Computed values

Crystal & Space group & Method & abs. cross section per particle volume (small sphere in water, 400–700 nm) [μm²/μm³] & abs. cross section per particle volume (small sphere in water, 700–1350 nm) [μm²/μm³] \\
\hline
La$_8$Sb$_4$AsSe$_3$ & R$\bar{3}$m & r2SCAN+rVV10 & 11 & 11 \\